Simulation summary

## N_O in the vicinity of the SiO2/Si3N4 heterointerface, 0.3 Å deep in the a-Si3N4 layer measured from interface 2, bonded to 2 Si
TASK results
remark: one site in one model; the glass itself may hold the carrier; the same calculation in HSE06 missed its lab check
transition level above valence band of amorphous Si3N4 (0/-1): 0.90 eV